Simulation summary

Task: estimate the r²SCAN+rVV10 result for hexagonal 2H-MoTe₂ (P63/mmc) with Mo sites 2% occupied by Re (2.6×10²⁰ dopants/cm³) (bulk layered crystal, periodic array of neutral dopants, at the undoped r2SCAN+rVV10 lattice, site symmetry mm2) (remark: not checked against measurements; another form is close in energy, and other methods may prefer it).
Answer: mean radius R1 of the first coordination shell of Re 2.695 Å, shortest Re nearest-neighbor distance 2.655 Å, length of the longest bond between rhenium and its nearest neighbours 2.715 Å, shift of Re away from its nominal lattice site 0.19 Å, magnetic moment per dopant atom 1 μB and mean nearest-neighbour distance at the substitution site in the pristine host 2.722 Å